DFT results

Zr2O (space group P-3m1) was studied in HSE06 hybrid DFT, where its density of states within about 0.2 eV of the Fermi level equals 0.235 states/eV per atom and its mean Fermi velocity equals 6.942 10⁵ m/s.

MgSc2Pd3 (space group P4/mmm) was studied in r2SCAN meta-GGA (remark: doubtful), where its density of states within about 0.2 eV of the Fermi level equals 0.458 states/eV per atom.

Within HISS, In2 Ni3 Sn1 (space group P6/mmm) is found to have a density of states within about 0.2 eV of the Fermi level of 0.352 states/eV per atom.

Within WC, Cu1 Pd7 (space group Fm-3m) (remark: doubtful) is found to have a density of states within about 0.2 eV of the Fermi level of 1.514 states/eV per atom.

Al2 Eu1 Ga1 Si1 (space group I4mm) was studied in LDA (VWN), where its density of states within about 0.2 eV of the Fermi level equals 0.527 states/eV per atom, its spin polarisation near the Fermi level equals 29.31 % and its largest spin moment on one atom equals 6.666 μB.

Mg1 Ni2 Zn3 (space group P6/mmm) was studied in r2SCAN meta-GGA, where its density of states within about 0.2 eV of the Fermi level equals 0.399 states/eV per atom.

Cd1 S2 Sn1 (space group P3m1) (cell parameters taken from SnHgS2) was studied in r2SCAN meta-GGA, where its density of states within about 0.2 eV of the Fermi level equals 0.249 states/eV per atom.

Within r2SCAN meta-GGA, C5 Si3 Zr2 (space group I-4m2) (cell parameters taken from Ti2Si3C5) is found to have a density of states within about 0.2 eV of the Fermi level of 0.087 states/eV per atom.